Simulation summary

Q: What does DFT-PBEsol give for SnCd<sub>4</sub>SeTe<sub>4</sub> (space group R3m) (on the lattice of SnPb4SeTe4)?
A: The average nearest-neighbor distance is 2.880 Å and the average nearest-neighbor distance at the 6-coordinate Cd site is 3.212 Å.

Q: What does DFT-PBEsol give for SnTiO3 (space group Pm-3m) (on the lattice of SnZrO3)?
A: The average nearest-neighbor distance is 2.235 Å and the average nearest-neighbor distance at the 6-coordinate Ti site is 2.064 Å.

Task: estimate the DFT-PBEsol result for MnZn<sub>3</sub> (space group P6<sub>3</sub>/mmc) (+2% uniaxial strain along [1-100], other dimensions held).
Answer: average nearest-neighbor distance 2.632 Å, smallest first-neighbour distance of manganese 2.628 Å and d<sub>max</sub> from Mn to its first coordination shell 2.726 Å

Task: estimate the DFT (LDA) result for VTiCN (space group P4/mmm) (+2.4% shear strain between [001] and [110]).
Answer: average nearest-neighbor distance 2.053 Å, smallest first-neighbour distance of titanium 2.053 Å and d<sub>max</sub> from Ti to its first coordination shell 2.081 Å

Task: estimate the DFT-PBEsol result for PbSnO3 (space group P4mm) (on the lattice of PbTiO3).
Answer: average nearest-neighbor distance 2.081 Å and average nearest-neighbor distance at the 5-coordinate Sn site 1.973 Å

Q: What does DFT-r2SCAN give for hexagonal WC (space group P-6m2) (+3.6% shear strain between [1-100] and [11-20])?
A: The average nearest-neighbor distance is 2.187 Å, the smallest first-neighbour distance of tungsten is 2.187 Å and the d<sub>max</sub> from W to its first coordination shell is 2.213 Å.

Q: What does DFT-PBEsol give for CdRuP<sub>2</sub> (space group R3m) (on the lattice of ZnRuP2)?
A: The average nearest-neighbor distance is 2.235 Å and the average nearest-neighbor distance at the 4-coordinate Cd site is 2.462 Å.

Q: What does DFT-r2SCAN give for Sc<sub>2</sub>InAl<sub>3</sub>Mg<sub>3</sub>O<sub>12</sub> (space group Cm) (+1.5% biaxial strain in the (001) plane, other dimensions held)?
A: The average nearest-neighbor distance is 1.944 Å, the smallest first-neighbour distance of oxygen is 1.847 Å and the d<sub>max</sub> from O to its first coordination shell is 2.207 Å.

Q: What does DFT-PBE give for Li<sub>2</sub>PdP<sub>2</sub>O<sub>7</sub> (space group Imma) (+2.25% uniaxial strain along [100], other dimensions held)?
A: The average nearest-neighbor distance is 1.660 Å, the smallest first-neighbour distance of lithium is 1.992 Å and the d<sub>max</sub> from Li to its first coordination shell is 2.056 Å.

Q: What does DFT-PBEsol give for CdIn<sub>2</sub>Se<sub>4</sub> (space group Aem2) (on the lattice of ZnIn2Se4)?
A: The average nearest-neighbor distance is 2.569 Å and the average nearest-neighbor distance at the 4-coordinate Cd site is 2.613 Å.

Task: estimate the DFT-r2SCAN result for SnC<sub>3</sub>O<sub>8</sub> (space group C2) (on the lattice of GeC3O8).
Answer: average nearest-neighbor distance 1.413 Å and average nearest-neighbor distance at the 4-coordinate Sn site 1.973 Å

Task: estimate the DFT-r2SCAN result for L12 Cu<sub>3</sub>Ag (+2% biaxial strain in the (001) plane, other dimensions held).
Answer: average nearest-neighbor distance 2.664 Å, smallest first-neighbour distance of copper 2.664 Å and d<sub>max</sub> from Cu to its first coordination shell 2.690 Å

Q: What does DFT-r2SCAN give for Cd<sub>2</sub>TiSnO<sub>6</sub> (space group R3) (+2% biaxial strain in the (0001) plane, other dimensions held)?
A: The average nearest-neighbor distance is 2.054 Å, the smallest first-neighbour distance of tin is 2.061 Å and the d<sub>max</sub> from Sn to its first coordination shell is 2.145 Å.

Q: What does DFT (LDA) give for Mg<sub>7</sub>ZnO<sub>8</sub> (space group Cmmm) (-2.25% uniaxial strain along [100], other dimensions held)?
A: The average nearest-neighbor distance is 2.056 Å, the smallest first-neighbour distance of oxygen is 2.048 Å and the d<sub>max</sub> from O to its first coordination shell is 2.090 Å.

Q: What does DFT-PBE give for InGa<sub>3</sub>AlN<sub>5</sub> (space group Cm) (+3% uniaxial strain along [100], other dimensions held)?
A: The average nearest-neighbor distance is 1.979 Å, the smallest first-neighbour distance of nitrogen is 1.918 Å and the d<sub>max</sub> from N to its first coordination shell is 2.208 Å.

Task: estimate the DFT-PBEsol result for L12 TiZn<sub>3</sub> (space group Pm-3m) (on the lattice of TiPd3).
Answer: average nearest-neighbor distance 2.734 Å and average nearest-neighbor distance at the 12-coordinate Zn site 2.734 Å